First-principles data

formula & space group & case & method & remark & result \\
\hline
LiZrSe$_{2}$ & P$\bar{3}$m1, No. 164 & -1.5% uniaxial strain parallel to [0001] & MACE-MPA-0 (machine-learned potential) & without LO-TO splitting & maximum zone-center phonon frequency (no LO-TO splitting) 318 cm-1 \\
AlNbO$_{4}$ & Pnc2, No. 30 & - & AK13 & - & harmonic average of the effective mass of holes over crystal directions 2.290 mₑ \\
BaMg$_{4}$Ga$_{2}$Si & P4/mmm, No. 123 & - & PET-MAD-S 1.6 (machine-learned potential) & without LO-TO splitting & maximum zone-center phonon frequency (no LO-TO splitting) 279 cm-1 \\
V$_{3}$Al$_{4}$ & Immm, No. 71 & - & MS-PBEl & - & formation energy from the elements -0.1 eV atom⁻¹ \\
La4O & Pm-3m & - & BEEF-vdW & - & mean atomic volume 29 A^3/atom \\
SrMo$_{2}$SiGeC & P4mm, No. 99 & - & vdW-DF-cx & - & DOS near E$_{F}$ (about ±0.4 eV) 0.482 states/eV per atom \\
Sc4AsSb2Bi & P2/m & - & GGA-PBEsol & - & formation energy from the elements -1.0 eV atom⁻¹ \\
Ti$_{6}$WMoC$_{4}$ & R3m, No. 160 & - & SevenNet-l3i5 (machine-learned potential) & without LO-TO splitting & maximum zone-center phonon frequency (no LO-TO splitting) 676 cm-1 \\
Cu$_{2}$ZnBr$_{4}$ & P$\bar{4}$2m, No. 111 & external pressure of 1.5 GPa & PBEsol+D3(BJ)-ATM & - & mean atomic volume 22 A^3/atom \\
PbSnSeTe & Amm2, No. 38 & - & HSE12s & - & calculated energy band gap 0.3 eV \\
Zr2N2O & C2/m & - & r2SCAN meta-GGA & - & formation energy from the elements -2.3 eV atom⁻¹ \\
In$_{3}$Al$_{2}$P$_{3}$As$_{2}$ & Imm2, No. 44 & under biaxial strain of +1% in the (001) plane & r2SCANh & - & calculated energy band gap 1.7 eV \\